DFT results

Task: estimate the PBEsol result for cubic BaVO3.
Answer: DOS near EF (about ±0.2 eV) 0.344 states/eV per atom, spin polarisation near the Fermi level 15.09 %, G_VRH 119.3 GPa, Young's modulus E in the Hill approximation 295.6 GPa, elastic stiffness coefficient c11 321.2 GPa and elastic stiffness coefficient c12 122.1 GPa